Computed values

the reaction Ir(EtCp)(chd)* + O* → Ir(cyclo[C(CHCH3)CHCHCHCH])(chd)* + OH* on Ir(111) precovered with 7.4 O per nm², 1.61 nm² cell, chd: 1,3-cyclohexadiene
functional: rev-vdW-DF2
transition-state C–H bond length for the bond being broken: 1.44 Å
length of the forming H-O bond in the transition state: 1.16 Å
magnitude of the imaginary frequency at the transition state in the rigid-slab approximation: 1026 1/cm
q_Bader(ads) at the TS: 0.03 e
E_ZPE(TS) − E_ZPE(IS): -0.15 eV

reaction Sc(MeCp)3(g) + SiH3N(CH3)2(g) → ScSi(s) + 3 cyclo[C(CH2)CHCHCHCH](g) + CH3NCH2(g) + 7/2 H2(g)
functional: r²SCAN+rVV10//rev-vdW-DF2
remark: this method missed its lab check, putting depositions too far uphill
ΔEel for the reaction: 7.75 eV
free energy of reaction, ΔGr, at 200 °C and a partial pressure of 1 bar for each gas: 3.44 eV
free energy of reaction, ΔGr, at 300 °C and a partial pressure of 1 bar for each gas: 2.69 eV
free energy of reaction, ΔGr, at 400 °C and a partial pressure of 1 bar for each gas: 1.95 eV

cleavage of the Si–O bond by H3PO4 in water for the Si(OSiH3)F2-OSiH3 cluster model of SiO2, explicit solvation by 6 further H2O, 1 mol dm⁻³ etchant, by an associative mechanism
functional: r²SCAN-D4/SMD//B3LYP-D4
remark: this method missed its lab check
overall free-energy barrier ΔG‡ (25 °C, largest climb from the reactants or any earlier minimum): 62.4 kJ mol⁻¹
log10 of the Eyring rate constant per bond (s⁻¹) at 25 °C and 1 M etchant: 1.9

amorphous SiO2 between W(110) electrodes with 1.8 more O per nm², O atom (bonded to 1 Si at 1.66 Å and 3 W at 2.12 to 2.34 Å; 2.8 Å from the defect's centre; 1.5 Å outside the electrode's outer plane) at interstitial O (1.2 Å outside the electrode's outer plane) in a stack
functional: r²SCAN ΔSCF
remark: atoms' shifts narrowly missed their lab check; one small model of the interface; the stack has a lower, rebuilt form; the oxide's binding energies are probably too high
O 1s core-electron binding energy (CEBE) from the Fermi level, with one-line calibration to experiment: 531.94 eV

rearranged form of fluorinated β-Ga2O3(010), with terminal F and bridging F, recoil ejection of GaF from the surface, Ga at z_top − 1.57 Å (z_top = highest atom), GaF kicked as one unit along the outward normal with its shared ligands, bonded to the surface via 2 Ga-O, 3 Ga-F and 1 F-Ga, A = 1.37 nm², T = 0 K
functional: r²SCAN
mean length of its Ga–O bonds with the surface prior to the kick: 2.00 Å
mean length of its Ga–F bonds with the surface prior to the kick: 1.90 Å
r(F–Ga) of the bond to the substrate prior to the kick: 1.92 Å
r(Ga–F) within the group, before the kick: 1.87 Å
total Bader charge of the group before recoil: 1.39 e
net atomic charge from Bader analysis of the Ga atom about to be kicked: 2.10 e

TiO2 (I41/amd), anatase, tension in the [110] direction, remaining stresses allowed to relax
functional: HSE06 on r²SCAN geometries
remark: past the first instability in r2SCAN; on a coarse k-mesh that may miss the band edges
Eg at σ_max(r2SCAN): 2.16 eV

F_i point defect near the interface of a-HfO2 on a-InGa3Zn2O8, distance to interface 1 = 5.4 Å, in a-InGa3Zn2O8, CN(Ga) = 1 at q = +1, CN(Zn) = 2 at q = -1
functional: TASK
remark: one site in one model; shallow levels aren't counted; includes a wider rearrangement of the stack; the defect moves or rebonds away from this site
thermodynamically stable charge state with EF at the valence band maximum of amorphous InGa3Zn2O8: 1 e
most stable charge state when EF lies at the CBM of a-InGa3Zn2O8: -1 e

Ga monomer on monolayer MoTe2
functional: transition-state theory on HSE06//r²SCAN+rVV10 with r²SCAN+rVV10's prefactor
remark: the same calculation in r2SCAN+rVV10 missed its lab check on barriers
surface-diffusion hop rate per path, lowest-barrier direction, 25 °C: 1.5e+06 s⁻¹
surface-diffusion hop rate per path, lowest-barrier direction, 100 °C: 3.1e+07 s⁻¹
surface-diffusion hop rate per path, lowest-barrier direction, 250 °C: 9.6e+08 s⁻¹
surface-diffusion hop rate per path, lowest-barrier direction, 400 °C: 6.4e+09 s⁻¹

single sodium adatom on the silicon (100)-(2×1) surface with one hydrogen atom bonded to every dimer atom
functional: GGA-PBEsol
remark: the same calculation in r2SCAN+rVV10 missed its lab check on barriers
lowest hopping diffusion barrier: 0.044 eV
adatom migration barrier for hopping in the second most favorable direction: 0.325 eV

α-cristobalite SiO2(101) surface with 4.9 single silanol groups per nm², band of the O-H stretch of hydrogen-bonded OH bonded to Ge (mixed with the O-H stretch of hydrogen-bonded OH bonded to Si; the lower in wavenumber of 2 such; one mode per cell) at the reacting site before the step Ge-O-H* + HfCl4 → Ge-O-HfCl3* + HCl (earlier: GeCl4 binds at O-H and loses Cl as HCl, then H2O replaces the grafted group's Cl with OH, releasing HCl (three times)), 1.6 nm² per periodic cell
functional: r²SCAN+rVV10
average length of the bonds undergoing the stretching vibration: 0.984 Å
Cartesian harmonic force constant k coupling the two atoms along their bond: 39.5 eV/Å²
hydrogen-bonded H···O separation: 1.74 Å

amorphous InGaZnO4 slab bearing 6.9 OH per square nanometer of surface, those unreacted O-H bonds that were held in place (3 per cell) around the step O-ZrCl3* + H2O → O-ZrCl2(OH)* + HCl (earlier: ZrCl4 binds at O-H and loses Cl as HCl), 1.2 nm² per periodic cell
functional: finite-field PBEsol
remark: not checked against measurements; one small patch, and a learned potential made the glass; other bonds also changed, which the equation doesn't show; the product may have lower forms; each bond is taken as a local mode
total IR intensity of their stretching modes after the reaction step (electric field normal to the surface): 149 km/mol

Nb (Im-3m), substitutional Al (Nb site) at the 1/2⟨111⟩ dislocation of edge character, b = 1/2⟨111⟩, ξ ∥ ⟨112⟩, (110) glide plane, defect repeated periodically every 8.0 Å along the line
functional: r²SCAN on PBEsol geometries
remark: this method missed its lab check in other metals
Eb to the dislocation, positive if attractive: 0.29 eV

Cl on O's site in amorphous In-Ga-Zn oxide (In:Ga:Zn = 2:1:2), at an O site originally bonded to Zn at 1.88 Å, Ga at 2.07 Å, In at 2.16 Å, In at 2.34 Å, Fermi level at the conduction band minimum, against ½Cl2 and ½O2
functional: HSE
remark: a learned potential made the glass; not checked against measurements; one site in one model; includes a lasting rearrangement of the glass
charged-state formation energy (q = +1): 1.86 eV

rutile SnO2 (P42/mnm), substitutional Cl on the O site, +1 charge state, 1 × 10²⁰ defects per cm³, excluding phonon scattering by free carriers
functional: HSE06 (partly with r²SCAN force constants) + T-matrix and Boltzmann transport
remark: the same calculation in r2SCAN missed its lab check on dopants that give free carriers; rough, as an atom is too loosely held to be harmonic
average inverse relaxation time for phonon-defect scattering at 1.5 THz (mass term only): 0.020 ns⁻¹
average inverse relaxation time for phonon-defect scattering at 2 THz (mass term only): 0.061 ns⁻¹
average inverse relaxation time for phonon-defect scattering at 3 THz (mass term only): 0.29 ns⁻¹
average inverse relaxation time for phonon-defect scattering at 4 THz (mass term only): 2.3 ns⁻¹
average inverse relaxation time for phonon-defect scattering at 6 THz (mass term only): 26 ns⁻¹
average inverse relaxation time for phonon-defect scattering at 8 THz (mass term only): 11 ns⁻¹

Ru (P63/mmc), sulfur atoms randomly occupying ruthenium lattice sites, 3.1 for every 100 atomic sites of the perfect crystal
functional: LDA on PBEsol geometries
Fermi-level DOS per atom: 0.82 states/(eV atom)

orthorhombic-phase (100) Hf0.5Zr0.5O2 on top of a-SiO2, added F atom (bonded to 1 Hf at 2.12 Å and 1 Zr at 2.13 Å with an angle of 123°; 0.7 Å into the orthorhombic Hf0.5Zr0.5O2 from the interface) at an O vacancy with added F (charge 0; spin moment 1 μB; 0.7 Å into the orthorhombic Hf0.5Zr0.5O2 from the interface) in a stack
functional: HSE06 ΔSCF
remark: atoms' shifts narrowly missed their lab check; one small model of the interface; the alloy is an ordered stand-in; the mean of any spin-split line
core-level F 1s binding energy (from the valence band maximum of orthorhombic Hf0.5Zr0.5O2, calibrated to one measured line): 682.10 eV

HfO2(-111) (monoclinic, clean surface), surface Hf atom (bonded to 6 O, and to 2 F of the adsorbate; 0.8 Å below the adsorbate-free surface's top heavy atom) beside the adsorbed product of the step WF5* → WF4* + F* (earlier: WF6 dissociates at its bond to F), θ = 0.76 nm⁻²
functional: r²SCAN+rVV10
remark: the product may have lower forms
minimum Hf–O bond length: 2.08 Å
largest bonded Hf–O distance: 2.33 Å
shortest Hf–F_ads bond distance: 2.17 Å
longest Hf–F(ads) bond length: 2.53 Å

amorphous phase of In-Ga-Zn-O with 1:3:6 cation stoichiometry, O atom (bonded to 1 Ga and 2 Zn; 2.99 Å from the defect) at an O vacancy (charge 0; the missing O was bonded to 1 Ga and 3 Zn; nearest metals Ga at 1.6 Å, Zn at 1.6 Å, Zn at 2.1 Å, Zn at 2.4 Å and Ga at 3.4 Å)
functional: r²SCAN
remark: such values missed their lab check; a learned potential made the glass
¹⁷O quadrupole coupling constant (C_Q): 4.93 MHz
electric field gradient asymmetry parameter: 0.62

Aurivillius-phase SrBi2Ta2O9 (Cmc21), Cd on Sr's site, in the growth that favours it most, with chemical potentials relative to the elements of -1.42 eV for Cd and -6.05 eV for Sr
functional: r²SCAN with HSE06 band edges
remark: not checked against measurements
E_form at the VBM (q = 0): 0.34 eV
formation energy with the Fermi level at midgap: 0.34 eV

interstitial F in the Rh(110) subsurface, F areal density 1.6 nm⁻², energetically preferred site between 2.15 and 4.3 Å deep
functional: rev-vdW-DF2
height of F relative to the top atomic plane of the clean surface: -3.65 Å
distance between F and the closest Rh atom: 1.98 Å
Bader net atomic charge Q(F): -0.63 e

SiO2 on Si0.5Ge0.5(001) strained to Si, Si atom (bonded to 3 O at 1.63 to 1.65 Å and 1 Si at 2.41 Å; 1.5 Å from the defect's centre; 1.3 Å into the amorphous SiO2 from the interface) at an O vacancy (charge 0; 2.7 Å into the amorphous SiO2 from the interface) in a stack
functional: r²SCAN ΔSCF on HSE06 geometries
remark: atoms' shifts narrowly missed their lab check; one small model of the interface; the alloy is an ordered stand-in; the frozen core made Si's shifts 12% too large in test molecules
XPS binding-energy shift of Si 2p from the same atom's defect-free value: -0.69 eV

alpha-quartz GeO2 (P3121), substitutional Al on the Ge site next to substitutional Si on the Ge site, charge +1, spin 1, about C1 symmetry, nucleus: Al with 4 O at 1.68 to 1.84 Å, part of the defect, 1.84 Å from the atom with the most spin
functional: PBEsol on HSE06 geometries
remark: the isotropic part lacks core polarization
²⁷Al isotropic hyperfine coupling constant: -19.3 MHz
²⁷Al anisotropic hyperfine constant b (A∥ = a + 2b): -0.29 MHz

β-Si3N4(0001) with 6.0 NH2 and 6.0 NH per nm², band of the Si-N stretch of NH2 bonded to Si (mixed with the motion of the slab's own bonds; 5 modes per cell) at the reacting site before the step N-H* + Hf(NEtMe)4 → N-Hf(NEtMe)3* + HNEtMe, 1.5 nm² cell
functional: GGA-PBEsol
remark: not checked against measurements
infrared intensity I⊥ (per cell, field perpendicular to the surface plane): 81 km/mol

SiMe3Cl adsorbed on bare tetragonal SrTiO3(001), SrO-ended, coverage 0.83 per nm², reacted: split into SiC3H9 (on O) and Cl (on Sr), 1 Si-Cl bond opened
functional: RPBE-D3//r²SCAN+rVV10
remark: not checked against measurements; the real surface's reconstruction is left out; other products may be lower
energy change on reactive adsorption of the gas-phase molecule (negative if exothermic): -2.87 eV